crystal & space group & functional & remark & energy of mixing from ZnGeAs2 and ZnGeSb2 in the I-42d structure [meV/atom] \\
\hline
ZnGeSbAs & I2$_{1}$2$_{1}$2$_{1}$, No. 24 & LDA & doubtful: it includes the strain energy of another functional's geometry & 26.85 \\